{"compound": "low-density non-crystalline SiO2", "system": "one H2O molecule, static, min.-energy site, 1 cell, d(center–nearest atom) = 2.82 Å in pristine glass, min. contact d(H···O) = 2.32 Å", "method": "r²SCAN+rVV10", "remark": "the glass is a bond-switching model", "molecular Bader charge [e]": 0.00, "longest intramolecular bond length [Å]": 0.967, "max. glass-atom displacement [Å]": 0.08, "strain energy stored in the glass [eV]": 0.05}